Task: estimate the vdW-DF2 result for Fe1 Li2 O3 (space group Cmc2₁, no. 36) (remark: doubtful).
Answer: hole mass (harmonic mean over directions) 3.730 m_e

Task: estimate the r2SCAN+D3(BJ) result for molybdenum sulfide selenide (space group P3̄m1, no. 164) (-1% [112̄0] uniaxial strain).
Answer: theoretical smallest direct gap 0.884 eV